Computed values

According to HSE06, an In_Pd center (site 1 of 3) in Ca₂Pd₄ZnGe₃ (P4̄m2) (1 in every 16 substituted) has a DOS near E_F (about ±0.4 eV) of 0.376 states/eV per atom.